{"formula": "amorphous InGaZnO4 of low density (5.53 g/cm³)", "case": "O atom (neighbours Ga at 1.83 Å (which has 4 O), Ga at 1.90 Å (5 O), Zn at 1.97 Å (4 O)), defect-free, quenched sample 4, 1 eV broadening, energy scale calibrated to ZnO's measured peak", "xc": "LAK with a full core hole on r2SCAN geometries", "remark": "not checked against measurements; a learned potential made the glass", "σ_peak of the O K-edge absorption (single peak) [Mb]": 1.35}
{"formula": "dried a-SiO2 with strained, exposed Si sites and 1.4 free OH/nm²", "case": "tricarbonyl(trimethylenemethane)ruthenium adsorbed on a full inhibitor layer of aniline (bound by aniline → C6H6N* + H*; 1.4 per nm²), 1.45 nm² cell, gas at 10 Pa", "xc": "transition-state theory on HSE06-D3(BJ)//r2SCAN+rVV10", "remark": "not checked against measurements; one patch of a glass that a learned potential made; the slab has a lower form; with estimated vibrations", "lg θeq for molecular adsorption at 250 °C, with no reactions considered": -7.3}